{"compound": "LiMn3O6", "space_group": "P1", "method": "r2SCAN+U", "volume [Å3/atom]": 9.4}
{"compound": "divanadium phosphide", "space_group": "Pnma", "method": "DFT (PBE)", "volume [Å3/atom]": 12.7}